{"compound": "bixbyite diindium trioxide", "space_group": "Ia-3, #206", "system": "Ga-for-In substitution neighboring an Al-for-In substitution (Ga_In–Al_In), charge +1, spin 1/2, on the In site with 6 O at a mean 2.18 Å and the In site with 6 O at a mean 2.19 Å, about C1 symmetry, nucleus: In with 6 O at 2.12 to 2.22 Å, 2.22 Å from the atom with the most spin", "method": "PBEsol on HSE06 geometries", "indium-115 quadrupole coupling constant eQV_zz/h [MHz]": -101, "spin-up minus spin-down electron count in the atom's Voronoi cell [electrons]": -0.006}